Computed values

At the HSE06 + spin-orbit coupling level, the AlAsSb (Sb content 18.75%)/Al₀.₂₅Ga₀.₇₅As₀.₅₆₂₅Sb₀.₄₃₇₅ heterojunction on a (001) GaAs substrate shows an electron barrier from the first layer into the second of 0.271 eV, a hole barrier from the first layer into the second of -0.679 eV, a calculated first layer's gap of 1.54 eV and a calculated second layer's gap of 1.13 eV.

According to HSE06 + spin-orbit coupling, the MgSe/ZnSeTe (Te content 25%) heterojunction on a (001) CdS substrate has an electron barrier from the first layer into the second of -0.391 eV, a hole barrier from the first layer into the second of -1.29 eV, a calculated first layer's gap of 3.53 eV and a calculated second layer's gap of 1.85 eV.

According to HSE06 + spin-orbit coupling, In0.5625Al0.1875Ga0.25As/In0.4375Ga0.5625As0.4375Sb0.5625 on InAs(110) has an electron barrier from the first layer into the second of 0.331 eV, a hole barrier from the first layer into the second of -0.399 eV, a calculated first layer's gap of 0.375 eV and a calculated second layer's gap of 0.308 eV.

At the HSE06 + spin-orbit coupling level, the InGaSb (In content 6.25%)/In₀.₀₆₂₅Al₀.₀₆₂₅Ga₀.₈₇₅Sb heterojunction on a (001) InAs substrate shows an electron barrier from the first layer into the second of 0.0566 eV, a hole barrier from the first layer into the second of 0.0285 eV, a calculated first layer's gap of 0.516 eV and a calculated second layer's gap of 0.601 eV.

According to HSE06 + spin-orbit coupling, GaAs0.5625Sb0.4375/In0.375Al0.625As on In0.375Al0.625As(001) has an electron barrier from the first layer into the second of 0.217 eV, a hole barrier from the first layer into the second of 0.734 eV, a calculated first layer's gap of 0.776 eV and a calculated second layer's gap of 1.73 eV.

According to HSE06 + spin-orbit coupling, the Ge/SiGe (Ge content 65.625%) heterojunction on a (001) Si₀.₃₄₃₇₅Ge₀.₆₅₆₂₅ substrate has an electron barrier from the first layer into the second of -0.112 eV, a hole barrier from the first layer into the second of 0.351 eV, a calculated first layer's gap of 0.697 eV and a calculated second layer's gap of 0.937 eV.

According to HSE06 + spin-orbit coupling, the GaAsP (P content 81.25%)/GaAs heterojunction on a (110) GaP₀.₈₇₅Sb₀.₁₂₅ substrate has an electron barrier from the first layer into the second of -0.116 eV, a hole barrier from the first layer into the second of -0.531 eV, a calculated first layer's gap of 2.09 eV and a calculated second layer's gap of 1.45 eV.

According to a dielectric-dependent hybrid + spin-orbit coupling, the β-Ga₂O₃/β-AlIn₀.₅Ga₀.₅O₃ heterojunction on a (010) β-Al₀.₇₅Ga₁.₂₅O₃ substrate has an electron barrier from the first layer into the second of -0.0548 eV, a calculated first layer's gap of 5.20 eV and a calculated second layer's gap of 5.19 eV.